When In₂Rh₃Mg (Cmmm) is calculated with r2SCAN, the CIELAB lightness is 78, the CIELAB red-green coordinate a* is -1, the CIE b* is 4 and the chroma (C*_ab) is 4.
When C11H9ClN2 (P-1) is calculated with r²SCAN+rVV10, the mean Bader charge on carbon atoms is 0.18 e, the mean Bader charge on hydrogen atoms is 0.11 e, the mean Bader charge on nitrogen atoms is -1.33 e and the mean Bader charge on chlorine atoms is -0.27 e.
We ran r2SCAN on MoNi4Pt3 (I4/mmm) and found that its largest local spin moment inside an integration sphere is 0.34 Bohr magnetons, its average spin splitting within 1 eV below the valence band maximum is 0.054 eV, its average spin splitting within 1 eV above the conduction band minimum is 0.076 eV and its ΔE (lowest non-altermagnetic order minus lowest altermagnetic order) is 0.2 meV per magnetic atom.
We ran r2SCAN on In₄Rh₂YSr (Amm2) and found that its mean Bader charge on strontium atoms is 1.30 e, its mean Bader charge on yttrium atoms is 1.67 e, its mean Bader charge on rhodium atoms is -1.28 e and its mean Bader charge on indium atoms is -0.10 e.
When Hf₁₀Si₇ (P3̄1m) is calculated with r2SCAN, the volume is 18.1 Å3/atom.
We ran r²SCAN+rVV10 on Sn₂In₃GeTe₆ (C2/m) and found that its n(Ge 4s) per atom summed over filled states is 1.9, its mean energy of the filled germanium 4s states measured from the Fermi level is -7.47 eV, its n(Ge 4p) per atom summed over filled states is 2.1, its n(Te 5s) per atom summed over filled states is 1.7, its mean energy of the filled tellurium 5s states measured from the Fermi level is -11.53 eV and its n(Te 5p) per atom summed over filled states is 4.2.
We ran r2SCAN on Al₅AuPtSr (Imm2) and found that its mean Sr Bader volume is 18.8 Å3, its mean Pt Bader volume is 39.2 Å3, its mean Au Bader volume is 37.3 Å3 and its mean Al Bader volume is 11.7 Å3.
We ran r2SCAN on GaPt₄Sr₂Ge₃ (P4̄m2) and found that its imaginary part of the dielectric constant due to interband transitions at 0.5 eV is 80, its imaginary part of the dielectric constant due to interband transitions at 0.75 eV is 42, its imaginary part of the dielectric constant due to interband transitions at 1 eV is 38, its imaginary part of the dielectric constant due to interband transitions at 1.25 eV is 27, its imaginary part of the dielectric constant due to interband transitions at 1.5 eV is 18 and its imaginary part of the dielectric constant due to interband transitions at 2 eV is 15.
When In₆PtCa₂ (P3̄m1) is calculated with r2SCAN, the Ca 3d PDOS at E_F (states/eV/Ca atom) is 0.39, the Pt 5d PDOS at E_F (states/eV/Pt atom) is 0.30, the In 5s PDOS at E_F (states/eV/In atom) is 0.077 and the In 5p PDOS at E_F (states/eV/In atom) is 0.35.
When NiMnGe (P6̄2m) is calculated with r2SCAN, the modulus of the nickel nuclear quadrupole coupling e²Qq/h is 3.46 MHz and the maximum nickel nuclear quadrupole resonance (NQR) frequency is 1.75 MHz.
When ThSr₂F₈ (I4/mmm) is calculated with HSE06, the calculated minimum direct band gap is 9.07 eV, the calculated fundamental gap including spin–orbit effects is 9.04 eV and the calculated spin-orbit-corrected direct band-gap energy is 9.06 eV.
When ZnAuAgZr (F4̄3m) is calculated with r2SCAN, the Zr 4d PDOS at E_F (states/eV/Zr atom) is 1.07, the Ag 4d PDOS at E_F (states/eV/Ag atom) is 0.075, the Au 5d PDOS at E_F (states/eV/Au atom) is 0.057 and the Zn 3d PDOS at E_F (states/eV/Zn atom) is 0.015.
We ran r2SCAN on Pd6Zn5Si (Immm) and found that its ΔE_f is -0.57 eV/atom.
We ran r²SCAN+rVV10 on RaYbAgSe3 (Cmcm) and found that its ΔE_f is -1.65 eV/atom.
When Mn₂TiB₄ (Immm) is calculated with r2SCAN, the Ti 3d PDOS at E_F (states/eV/Ti atom) is 0.47, the Mn 3d PDOS at E_F (states/eV/Mn atom) is 0.52 and the B 2p PDOS at E_F (states/eV/B atom) is 0.071.
When Au₄Mn (I4/mmm) is calculated with r2SCAN, the Fermi-level density of states g(E_F) in the presence of SOC is 0.34 per eV per atom.
When Sn₂Ag₃La (C2/m) is calculated with r2SCAN, the V_zz at the La nucleus is -3.30 ×10²¹ V/m², the EFG asymmetry parameter η at the La site is 0.77, the modulus of the lanthanum nuclear quadrupole coupling e²Qq/h is 16.5 MHz and the maximum lanthanum nuclear quadrupole resonance (NQR) frequency is 3.30 MHz.
When K2SnCl6 (P21/c) is calculated with r²SCAN+rVV10, the valence-band separation E_v1 − E_v2 is 0.00 eV.
When HfMn₂Se₄ (P4₁22) is calculated with r2SCAN, the density of states effective mass for electrons is 0.22 m_e, the effective DOS N_c (T = 300 K) is 2.6e+18 cm⁻³, the E(next same-spin CB) − E(lowest CB) is 0.57 eV, the energy separation to the opposite-spin conduction band minimum is 0.49 eV, the hole effective mass m_h* is 0.89 m_e and the m_h* (DOS) is 0.62 m_e.
When YBi3O6 (R-3) is calculated with HSE06, the calculated minimum direct band gap is 3.61 eV, the calculated fundamental gap including spin–orbit effects is 3.21 eV and the calculated spin-orbit-corrected direct band-gap energy is 3.33 eV.
When SrS₂ (I4/mcm) is calculated with r²SCAN shifted to the HSE06 gap, the calculated absorption edge offset above E_g is 0.79 eV, the direct absorption edge (α = 10 μm⁻¹) is 3.76 eV, the 589 nm absorption coefficient due to k-conserving transitions is 0.00 per μm and the limiting efficiency of a 0.5-micrometre-thick solar cell based on the direct absorption spectrum is 2.3 %.
We ran r2SCAN on IrNiTa (P6₃/mmc) and found that its mean Ta Bader volume is 12.1 Å3, its mean Ni Bader volume is 11.6 Å3 and its mean Ir Bader volume is 18.1 Å3.
We ran r2SCAN on Cu2BeSnS4 (I-42m) and found that its mean Cu Bader volume is 13.5 Å3, its mean Be Bader volume is 2.1 Å3, its mean Sn Bader volume is 18.2 Å3 and its mean S Bader volume is 24.8 Å3.
We ran r2SCAN on Sc₄As₃S (Cmmm) and found that its 44 component of the elastic stiffness tensor in Voigt notation is 53.9 GPa, its 55 component of the elastic stiffness tensor in Voigt notation is 88.0 GPa and its 66 component of the elastic stiffness tensor in Voigt notation is 53.7 GPa.
We ran r2SCAN on Zn₂GeS₄ (I4̄2m) and found that its shear modulus μ is 27.5 GPa, its elastic modulus (E) is 69.1 GPa, its Poisson's ratio ν is 0.26, its D_calc is 3.70 g/cm³, its bulk modulus of elasticity is 47.1 GPa and its universal anisotropy index A^U is 1.2.
We ran r²SCAN shifted to the HSE06 gap on Np₂CeNa₃S₆ (C2/m) and found that its calculated absorption edge offset above E_g is 0.18 eV, its direct absorption edge (α = 10 μm⁻¹) is 2.58 eV, its 589 nm absorption coefficient due to k-conserving transitions is 1.1 per μm and its limiting efficiency of a 0.5-micrometre-thick solar cell based on the direct absorption spectrum is 18.8 %.
When Zn₆MgCa₂ (P3̄m1) is calculated with r2SCAN, the imaginary part of the dielectric constant due to interband transitions at 3 eV is 5.5 and the imaginary part of the dielectric constant due to interband transitions at 5 eV is 3.3.
When Ga₂Ba₃Sb₄ (C2/c) is calculated with HSE06, the calculated minimum direct band gap is 0.90 eV, the calculated fundamental gap including spin–orbit effects is 0.66 eV and the calculated spin-orbit-corrected direct band-gap energy is 0.79 eV.
When Al₆HfSc (P4/mmm) is calculated with r2SCAN, the plasma energy is 5.66 eV, the Fermi-surface rms average of v_F is 8.52 ×10⁵ m/s, the ρ_0λ product is 14.9 ×10⁻¹⁶ Ω m², the ħω_p,min is 5.60 eV, the ω_p,max is 5.77 eV and the ρ × λ (best axis) is 14.9 ×10⁻¹⁶ Ω m².
When Np₃PbK₄O₁₂ (Im3̄m) is calculated with r²SCAN+U, the ΔE_hull is 1 meV per atom and the D_calc is 6.49 g/cm³.
When Au7Al (Fm-3m) is calculated with r2SCAN, the compression modulus is 153 GPa.
When SrCr2SnO6 (R3) is calculated with r²SCAN+U, the ΔE_f is -2.38 eV/atom.